At the r2SCAN+rVV10 level, BaLaAgTe₃ (Cmcm) shows a hole effective mass along [100] of 0.59 m_e, a c-axis hole effective mass of 0.74 m_e and a m_h* (∥ b) of 0.89 m_e. At the r2SCAN+rVV10 level, Rb₆Au₂H₃Br (C2/m) shows a hole effective mass at 10° from the c axis of 1.9 m_e, a m_h* (∥ b) of 3.3 m_e and an effective mass of holes at 10° to the bc-plane normal of 5.3 m_e. At the r2SCAN+rVV10 level, La₃BiSe₆ (Cmc2₁) shows a hole effective mass along [100] of 0.93 m_e, a c-axis hole effective mass of 2.5 m_e and a m_h* (∥ b) of 9.9 m_e. According to r2SCAN+rVV10, C₃₄H₁₈O₂₀Sr₅ (P1̄) has an effective hole mass 3° away from the [11̄0] direction of 15 m_e, a hole effective mass at 21° from the c axis of 17 m_e and an effective hole mass 28° away from the [110] direction of 35 m_e.